| compound | case | method | remark | result |
|---|---|---|---|---|
| adsorbate-free CoSi2(111) cut to expose an intact Si-Co-Si sandwich layer | surface Si atom (bonded to 2 Co, and to O and Cl of the adsorbate; 0.7 Å above the adsorbate-free surface's top heavy atom) beside reacted MoOCl4 (split into Cl2MoO (on Co and Si), Cl (on Si) and Cl (on Co and Si)), coverage 0.91 × 10¹⁴ cm⁻² | RPBE ΔSCF on r²SCAN+rVV10 geometries | its lab check passed, but had no case like this; other products may be lower | binding energy of the Si 2p3/2 photoemission line (zero at the Fermi level, calibrated using one measured line) 100.19 eV; Si 2p3/2 binding energy shift relative to the substrate peak 0.70 eV |
| adsorbate-free Pd(111) | Si atom (in C3H9Si; bonded to 3 C, and to Pd of the surface) of reacted SiHMe3 (split into C3H9Si (on Pd) and H (on Pd)), coverage 0.95 × 10¹⁴ cm⁻² | PBEsol ΔSCF on r²SCAN+rVV10 geometries | its lab check passed, but had no case like this; other products may be lower | binding energy of the Si 2p3/2 photoemission line (zero at the Fermi level, calibrated using one measured line) 99.18 eV |
| bare, unpassivated (111) Cu2O | Si atom (in ClH2Si; bonded to 2 H and Cl, and to O of the surface) of reacted SiH2Cl2 (split into ClH2Si (on Cu and O) and Cl (on Cu)), coverage 0.81 × 10¹⁴ cm⁻² | HSE06 ΔSCF on r²SCAN+rVV10 geometries | its lab check passed, but had no case like this; another termination may be more stable; the surface is metastable, as it has a lower form; includes a rearrangement of the slab; other products may be lower; less sure, as electrons probably drifted into a level that the hole pulls down | Si 2p3/2 binding energy (referenced to the vacuum level of the adsorbate-free surface, calibrated to one measured line) 107.55 eV |
| bare Si(100) p(2×2) surface with tilted dimers | Si atom (in C4H12NSi; bonded to 2 H and N, and to Si of the surface) of reacted SiH2(NEt2)2 (split into C4H12NSi (on Si) and C4H10N (on Si)), coverage 0.42 × 10¹⁴ cm⁻² | HSE06 ΔSCF on r²SCAN+rVV10 geometries | its lab check passed, but had no case like this; other products may be lower | Si 2p3/2 binding energy (referenced to the vacuum level of the adsorbate-free surface, calibrated to one measured line) 106.20 eV; Si 2p3/2 binding energy shift relative to the substrate peak 1.90 eV |
| AlN(10-10) fully covered with Al-OH and N-H groups (one OH per top Al, one H per top N) | Si atom (bonded to 4 Cl, and to 2 O of the surface) of intact adsorbed SiCl4, coverage 1.08 × 10¹⁴ cm⁻² | r²SCAN ΔSCF on r²SCAN+rVV10 geometries | its lab check passed, but had no case like this; the surface is metastable, as it has a lower form; at best metastable, as a reacted form is lower | Si 2p3/2 binding energy (referenced to the vacuum level of the adsorbate-free surface, calibrated to one measured line) 108.05 eV |
| α-cristobalite SiO2(101) surface carrying 4.9 Si-H per nm² | surface Si atom (bonded to 3 O, and to O of the adsorbate; 0.1 Å below the adsorbate-free surface's top heavy atom; one of 2 alike) beside reacted O3 (split into OH (with H from the slab, on Si) and HO2 (with H from the slab, on Si)), coverage 0.61 × 10¹⁴ cm⁻² | HSE06 ΔSCF on r²SCAN+rVV10 geometries | its lab check passed, but had no case like this; other products may be lower | Si 2p3/2 binding energy (referenced to the vacuum level of the adsorbate-free surface, calibrated to one measured line) 108.29 eV; Si 2p3/2 binding energy shift relative to the substrate peak -0.06 eV |
| bare NiSi(010), in the setting Pnma, whose b is the shortest axis | Si atom (bonded to 2 F, and to 2 Si of the surface) of intact adsorbed SiF2, coverage 0.89 per nm² | r²SCAN ΔSCF on r²SCAN+rVV10 geometries | its lab check passed, but had no case like this; the thin slab distorts; the surface is metastable, as it has a lower form; at best metastable, as a reacted form is lower | binding energy of the Si 2p3/2 photoemission line (zero at the Fermi level, calibrated using one measured line) 101.01 eV; Si 2p3/2 binding energy shift relative to the substrate peak 1.44 eV; initial-state contribution to the Si 2p3/2 core-level shift relative to the substrate peak 0.64 eV; final-state (screening) contribution to the Si 2p3/2 binding energy shift from the substrate line 0.80 eV |
| fluorinated hexagonal (wurtzite) ZnO(10-10) with a surface F density of 11.9 nm⁻² | Si atom (in C3H9Si; bonded to 3 C, and to F of the surface) of reacted SiMe3Cl (split into C3H9Si (on F) and Cl (on Zn)), coverage 0.75 × 10¹⁴ cm⁻² | r²SCAN ΔSCF on r²SCAN+rVV10 geometries | its lab check passed, but had no case like this; the surface is metastable, as it has a lower form; other products may be lower | Si 2p3/2 binding energy (referenced to the vacuum level of the adsorbate-free surface, calibrated to one measured line) 107.22 eV |
| bare β-Si3N4 (0001) surface | surface Si atom (bonded to 3 N, and to Co of the adsorbate; 0.2 Å below the adsorbate-free surface's top heavy atom) beside intact adsorbed dicobalt hexacarbonyl tert-butylacetylene, coverage 0.67 × 10¹⁴ cm⁻² | r²SCAN ΔSCF on r²SCAN+rVV10 geometries | its lab check passed, but had no case like this; the surface is metastable, as it has a lower form; partly dissociated, with a bond stretched by over 18%; at best metastable, as a reacted form is lower; a bond of the surface opens | Si 2p3/2 binding energy (referenced to the vacuum level of the adsorbate-free surface, calibrated to one measured line) 106.39 eV; Si 2p3/2 binding energy shift relative to the substrate peak -0.42 eV; initial-state contribution to the Si 2p3/2 core-level shift relative to the substrate peak 0.19 eV; final-state (screening) contribution to the Si 2p3/2 binding energy shift from the substrate line -0.61 eV |
| hydroxylated α-Al2O3(0001) (5.1 terminal OH/nm², 5.1 bridging OH/nm²) | Si atom (in ClH2Si; bonded to 2 H and Cl, and to O of the surface) of reacted SiH2Cl2 (split into ClH3OSi (with OH from the slab, with no bond to the surface) and Cl (on Al)), coverage 0.73 × 10¹⁴ cm⁻² | HSE06 ΔSCF on r²SCAN+rVV10 geometries | its lab check passed, but had no case like this; other products may be lower | Si 2p3/2 binding energy (referenced to the vacuum level of the adsorbate-free surface, calibrated to one measured line) 107.51 eV |
| amorphous InGaZnO4 with 6.9 OH groups/nm² | Si atom (in ClH2OSi; bonded to H, O and Cl, and to O of the surface) of the adsorbed product of the step O-SiHCl2* + H2O → O-SiHCl(OH)* + HCl (earlier: SiHCl3 binds at O-H and loses Cl as HCl), coverage 0.86 × 10¹⁴ cm⁻² | r²SCAN ΔSCF on r²SCAN+rVV10 geometries | its lab check passed, but had no case like this; one small patch, and a learned potential made the glass; the surface is metastable, as it has a lower form; the product may have lower forms | Si 2p3/2 binding energy (referenced to the vacuum level of the adsorbate-free surface, calibrated to one measured line) 106.87 eV |
| clean C54-TiSi2(001) slab | Si atom (bonded to 3 H and Cl, and to Ti of the surface) of intact adsorbed SiH3Cl, coverage 0.64 × 10¹⁴ cm⁻² | PBEsol ΔSCF on r²SCAN+rVV10 geometries | its lab check passed, but had no case like this; the thin slab distorts; the surface is metastable, as it has a lower form; at best metastable, as a reacted form is lower | binding energy of the Si 2p3/2 photoemission line (zero at the Fermi level, calibrated using one measured line) 100.45 eV; Si 2p3/2 binding energy shift relative to the substrate peak 1.29 eV |
| adsorbate-free Al(111) | Si atom (bonded to Cl and Si, and to Al of the surface) of intact adsorbed Si2Cl6, coverage 0.91 × 10¹⁴ cm⁻² | PBEsol ΔSCF on r²SCAN+rVV10 geometries | its lab check passed, but had no case like this; partly dissociated, with a bond stretched by over 18%; at best metastable, as a reacted form is lower | binding energy of the Si 2p3/2 photoemission line (zero at the Fermi level, calibrated using one measured line) 101.09 eV |